r²SCAN gives triclinic YSr2PSe6 (P-1, No. 2) a computed band gap of 0.76 eV.

r2SCAN+rVV10 gives Co3MnSe4 (P2/m) a computed band gap of 0.00 eV.

r²SCAN predicts that TiNbNi2 (Pm) has a computed band gap of 0.00 eV.

r²SCAN gives trigonal Co3H2 (P-31c, No. 163) a computed band gap of 0.00 eV.